DFT results

r2SCAN, with a core hole gives ScCO₃(OH) in C2/m, No. 12 (element: O) a site-averaged oxygen 1s XPS binding energy calculated with a core hole of 532.04 eV and a span of 1s XPS binding energies over all oxygen sites of 7.64 eV.

r2SCAN, with a core hole predicts that AlO(OH)·H₂O in P2₁, No. 4 (element: O) has a site-averaged oxygen 1s XPS binding energy calculated with a core hole of 530.01 eV and a span of 1s XPS binding energies over all oxygen sites of 2.00 eV.